Within HISS, an O vacancy near the interface of monoclinic ZrO2(001) on amorphous SiO2 (1.8 Å into the monoclinic ZrO2 from interface 2, at a site bonded to 3 Zr, Fermi level at the VBM of monoclinic ZrO2, against O2 molecules) (remark: one site in one model; not checked against measurements) is found to have a formation energy (charge +1) of 2.00 eV, a formation energy (charge 0) of 6.82 eV, a formation energy (charge -1) of 12.83 eV and a formation energy (charge -2) of 18.94 eV. The band of the Si-H stretch of SiH bonded to three Si (3 modes per cell) at the reacting site before the step Si-H* + CoCp2 → Si-C5H5* + CoH(C5H5) on H–Si(100)(2×1) with one Si–H bond per dimer atom (supercell cross-section 1.2 nm²) was studied in r2SCAN+rVV10, where its mean length of the stretching bonds equals 1.493 Å and its Cartesian force constant between the bond's two atoms (along the bond) equals 16.1 eV/Å². Randomly distributed Ni_Rh substitutional defects in RhAl (rhodium aluminide) (Pm-3m) (24% of Rh sites, equivalent to 11.8 per 100 total lattice sites) was studied in r2SCAN on PBEsol geometries, where its density of states at the Fermi level equals 0.41 states/(eV atom). a short-circuited TiN(111)/Al0.67Sc0.33N(0001)/TiN(111) capacitor with a wurtzite film and Ti-terminated electrodes (8 cation planes thick, ordered alloy with zigzag chains of the rarer cation, rock-salt TiN strained to fit the film, abrupt single-domain model, with Ta in place of the metal of the electrode's first plane at its top interface, polarized away from the top interface, planes counted from the interface that the polarization points away from) was studied in r2SCAN+rVV10 (remark: not checked against measurements; the electrode is strained by up to 5.6%; an electrode reconstructed), where its mean cation Bader charge in cation plane 7 equals 2.22 e and its mean cation Bader charge in cation plane 8 equals 1.71 e. Within r2SCAN+rVV10, ZnEt2 adsorbed on bare amorphous Al2O3 (molecularly adsorbed at 0.90 per nm²) (remark: not checked against measurements; one small patch, and a learned potential made the glass; at best metastable, as a reacted form is lower in r2SCAN+rVV10; a bond of the surface opens) is found to have an adsorption energy (negative if bound) of -1.48 eV. Within r2SCAN-D4/SMD//B3LYP-D4, the breaking of the silicon-silicon bond in Si(SiH3)F2-SiH3 (a molecular model of silicon) by the F⁻ ion in water (6 additional explicit water molecules, 1 M etchant, associative pathway, not the lowest path found) (remark: this method missed its lab check) is found to have a Gibbs energy barrier at 25 °C (largest rise from the reactants or any minimum reached first) of 59.2 kJ/mol. The ligand transfer F* + Zn(C2H5)2 → C2H5* + ZnF(C2H5), which hands C2H5 to a top Al atom (originally bonded to 5 F) on glassy AlF3 (1.39 nm^2 surface supercell) was studied in r2SCAN+rVV10 (remark: this method missed its lab check on barriers; a lower path may exist; one site of one small amorphous model; the barrier may be largely the molecule's release from another site; the saddle may be that of another motion), where its activation barrier (from the adsorbed state) equals 1.07 eV, its transition-state energy (relative to the separated reactants) equals 0.03 eV and its reverse barrier (from the adsorbed products) equals 0.05 eV. structurally rearranged amorphous SiO2 carrying free OH groups after adsorbing 1.4 HCl molecules per square nanometer (1.45 nm^2 surface supercell) was studied in rev-vdW-DF2//r2SCAN+rVV10 (remark: a rebuilt layer, which a real surface needn't reach; one patch of a glass that a learned potential made), where its shift of the vacuum level from the unmodified surface (against the potential deep in the slab) equals -0.06 eV. Within PBEsol, the band of the antisymmetric C-H stretch of CH3 bonded to Si (6 modes per cell) at the reacting site after the step N-H* + SiMe3(NMe2) → N-SiMe3* + HNMe2 on GaN(10-10), with one NH2 on each top Ga and one H on each top N (1.0 nm² cell) (remark: not checked against measurements; another conformer than in r2SCAN+rVV10; the product may have lower forms) is found to have an infrared intensity (per cell, field normal to the surface) of 15 km/mol. Within PBEsol on rescaled r2SCAN geometries, interstitial Br (Br(i)) diffusion in IrSi (iridium monosilicide) (Pnma) (host Si pushed off its site and replaced by Br in the relaxed initial state) (remark: not checked against measurements; the lowest interstitial has a host atom off its site, which may take a high barrier to reach; the small cell strains the interstitial, raising its energy; the small cell strains the saddle, raising its energy) is found to have a migration barrier for diffusion within the (001) plane (without zero-point energy) of 1.69 eV and a migration barrier for diffusion within the (001) plane (with zero-point energy from r2SCAN) of 1.69 eV. the aqueous cleavage of the Zr-O bond of Zr(OH)3-OZr(OH)3 (a cluster model of ZrO2) by HF (4 further explicit waters, etchant at 1 mol/L, a path on which the metal first binds the new group) was studied in LC-ωPBE-D3(BJ)/SMD//B3LYP-D4 (remark: this method missed its lab check; the metal has fewer neighbors than in many solids, so may react far more easily than its film; the metal may hold too few waters; ωB97M-V's barriers on metals are below measured ones; forms with a further bridge, which can be much lower, were left out), where its Gibbs energy barrier at 25 °C (largest rise from the reactants or any minimum reached first) equals 52.3 kJ/mol and its log10 of the Eyring rate per bond in s⁻¹ (25 °C, 1 mol/L of etchant) equals 3.6. Within rev-vdW-DF2, SiH2F* dissociation to SiHF* + H* over Si-terminated HfSi(210) (lattice constants b < c < a) is found to have a Si-H distance in the transition state (breaking bond) of 2.04 Å, a magnitude of the transition state's imaginary frequency (rigid slab) of 714 cm-1, a net Bader charge on the adsorbate in the transition state of -0.72 e and a zero-point correction to the forward barrier of -0.09 eV.